Simulation summary

chalcopyrite CuGaS2 (space group I-42d) / PBEsol+D3 / effective mass of electrons: 0.12 m_e [experiment: electron mass = 0.13 m_e (phase-shift-difference)]
Ta2Nb2Ni5 (space group Immm) / PBEsol / lowest zone-centre optic mode frequency (negative when imaginary): 75.66 cm-1
CrNi₂Sn (space group Pm3̄m) / MACE-MPA-0 (machine-learned potential) (remark: not the ground state) / lowest zone-centre optic mode frequency (negative when imaginary): 45.87 cm-1
Al₂Te₃ (space group I4₁md) / PBEsol / effective mass of electrons: 0.36 m_e